When a 2D sheet of ZrSnS4 (zirconium tin sulfide) is calculated with DFT (PBE), the VBM depth below vacuum is 6.60 eV.

We ran LAK on a sheet of MoW3S2Se6 (+3% biaxial strain in its plane) (remark: doubtful) and found that its VBM depth below vacuum is 5.28 eV.

We ran DFT (PBEsol) on a 2D sheet of Sb2SeTe2 (biaxial in-plane strain ε = +2.25%) (remark: doubtful) and found that its VBM depth below vacuum is 5.62 eV.

When a 2D sheet of Bi2Se2Te (biaxial in-plane strain ε = -1.5%) is calculated with PBEsol+D3(BJ), the VBM depth below vacuum is 5.73 eV.

When a 2D sheet of TiSSe (at the lattice parameters of ZrSSe) is calculated with PW91, the VBM depth below vacuum is 5.79 eV.

We ran DFT (PBEsol) on a 2D sheet of ordered GeS0.5Se0.5 and found that its VBM depth below vacuum is 4.38 eV.

We ran DFT (PBEsol) on a 2D sheet of NbS2Cl2 and found that its VBM depth below vacuum is 5.59 eV.

We ran DFT (PBEsol) on a 2D sheet of InSb3Se3Te3 (remark: doubtful) and found that its VBM depth below vacuum is 5.33 eV.

When a 2D sheet of GeSb2S4 is calculated with RPBE (remark: doubtful), the VBM depth below vacuum is 4.89 eV.

When a 2D sheet of ordered WS1.5Se0.5 (biaxial in-plane strain ε = +4%) is calculated with DFT (PBE) (remark: doubtful), the VBM depth below vacuum is 5.53 eV.

We ran DFT (PBE) on a sheet of V2O5 (-1.5% uniaxial strain along a shortest lattice vector) and found that its VBM depth below vacuum is 8.82 eV.

We ran PBE+D3(BJ) on a 2D sheet of Sb2Se2Te (remark: doubtful) and found that its VBM depth below vacuum is 5.35 eV.

We ran DFT (PBE) on a sheet of InS (on the lattice of InSe) and found that its VBM depth below vacuum is 6.26 eV.

We ran DFT (PBE) on a 2D sheet of ordered MoSe0.5Te1.5 (uniaxial ε = +0.5% along the shortest lattice translation) (remark: doubtful) and found that its VBM depth below vacuum is 5.11 eV.

When a 2D sheet of ScGe2SbSe5 (biaxial in-plane strain ε = +3%) is calculated with DFT (PBEsol) (remark: doubtful), the VBM depth below vacuum is 5.24 eV.

We ran DFT (PBEsol) on a sheet of BiSb3Te6 and found that its VBM depth below vacuum is 5.06 eV.

When a 2D sheet of ordered AlTe0.5Se0.5 (biaxial in-plane strain ε = -1%) is calculated with PBE0@PBE (remark: doubtful), the VBM depth below vacuum is 6.20 eV.

We ran PW91 on a 2D sheet of GeBiSbSe4 and found that its VBM depth below vacuum is 5.62 eV.

When a 2D sheet of WCrO6 (tungsten chromium oxide) (biaxial in-plane strain ε = +2%) is calculated with DFT (PBEsol) (remark: doubtful), the VBM depth below vacuum is 9.02 eV.

We ran hybrid DFT (HSE06) on a 2D sheet of PbSe (lead selenide) (biaxial in-plane strain ε = +1%) and found that its VBM depth below vacuum is 4.77 eV.

When a 2D sheet of BiGe2SbS5 (biaxial in-plane strain ε = +0.75%) is calculated with DFT (r2SCAN) (remark: doubtful), the VBM depth below vacuum is 5.71 eV.

We ran DFT (PBEsol) on a 2D sheet of Hf2ZrS6 (hafnium zirconium sulfide) (biaxial in-plane strain ε = +1%) and found that its VBM depth below vacuum is 6.39 eV.

We ran PBE0@PBE on a 2D sheet of Mg2Br3F (remark: doubtful) and found that its VBM depth below vacuum is 7.53 eV.

When a 2D sheet of GaS (gallium sulfide) is calculated with PBEsol+D3, the VBM depth below vacuum is 6.32 eV.